Computed values

At the rev-vdW-DF2 level, one zirconium atom incorporated on the titanium sublattice of Ti5Si3 at 1.1 Å below the Si/Ti-terminated (0001) face shows a Zr z-coordinate relative to the top atoms of the clean slab (positive towards vacuum) of -1.05 Å, a displacement Δr of Zr from its nominal lattice site of 0.08 Å, a shortest Zr–Si distance of 2.66 Å, a shortest Zr–Ti distance of 2.83 Å, a q_Bader(Zr) of 1.11 e and a Δr_max (host atoms) of 0.14 Å.
According to rev-vdW-DF2, Zr in place of one Ti atom in the top plane of the Ti(0001) surface (remark: magnetic, but relaxed without spin) has a Zr z-coordinate relative to the top atoms of the clean slab (positive towards vacuum) of 0.56 Å, a displacement Δr of Zr from its nominal lattice site of 0.56 Å, a shortest Zr–Ti distance of 2.94 Å, a q_Bader(Zr) of -0.04 e and a Δr_max (host atoms) of 0.10 Å.
According to rev-vdW-DF2, Zr in place of one Si atom 5.0 Å below the Ni/Si-terminated NiSi(010) surface (axes b < a < c) has a Zr z-coordinate relative to the top atoms of the clean slab (positive towards vacuum) of -4.81 Å, a displacement Δr of Zr from its nominal lattice site of 0.34 Å, a shortest Zr–Ni distance of 2.44 Å, a shortest Zr–Si distance of 2.82 Å, a q_Bader(Zr) of 1.47 e and a Δr_max (host atoms) of 0.49 Å.
According to rev-vdW-DF2, TiN(100) with one N at 4.3 Å depth replaced by Zr (Zr relaxes off the site) has a Zr z-coordinate relative to the top atoms of the clean slab (positive towards vacuum) of -3.39 Å, a displacement Δr of Zr from its nominal lattice site of 1.22 Å, a shortest Zr–N distance of 2.14 Å, a shortest Zr–Ti distance of 2.24 Å, a q_Bader(Zr) of 0.61 e and a Δr_max (host atoms) of 0.85 Å.
At the rev-vdW-DF2 level, Zr-substituted PtSi(011) (Si-terminated, one Si → Zr, site depth 5.1 Å) (axes b < a < c) shows a Zr z-coordinate relative to the top atoms of the clean slab (positive towards vacuum) of -5.08 Å, a displacement Δr of Zr from its nominal lattice site of 0.50 Å, a shortest Zr–Pt distance of 2.59 Å, a shortest Zr–Si distance of 2.93 Å, a q_Bader(Zr) of 1.71 e and a Δr_max (host atoms) of 0.74 Å.
According to rev-vdW-DF2, one zirconium atom incorporated on the titanium sublattice of TiSi at 3.1 Å below the Si/Ti-terminated (210) face (axes b < c < a) has a Zr z-coordinate relative to the top atoms of the clean slab (positive towards vacuum) of -3.12 Å, a displacement Δr of Zr from its nominal lattice site of 0.03 Å, a shortest Zr–Si distance of 2.63 Å, a shortest Zr–Ti distance of 3.04 Å, a q_Bader(Zr) of 1.14 e and a Δr_max (host atoms) of 0.10 Å.
At the rev-vdW-DF2 level, Zr substituting for one W atom at a depth of 4.4 Å in W(110) shows a Zr z-coordinate relative to the top atoms of the clean slab (positive towards vacuum) of -4.40 Å, a displacement Δr of Zr from its nominal lattice site of 0.02 Å, a shortest Zr–W distance of 2.78 Å, a q_Bader(Zr) of 1.12 e and a Δr_max (host atoms) of 0.06 Å.
At the rev-vdW-DF2 level, Zr substituting for one W atom at a depth of 3.1 Å in Si-terminated tetragonal WSi2(112) shows a Zr z-coordinate relative to the top atoms of the clean slab (positive towards vacuum) of -2.94 Å, a displacement Δr of Zr from its nominal lattice site of 0.20 Å, a shortest Zr–Si distance of 2.69 Å, a shortest Zr–W distance of 3.09 Å, a q_Bader(Zr) of 1.20 e and a Δr_max (host atoms) of 0.75 Å.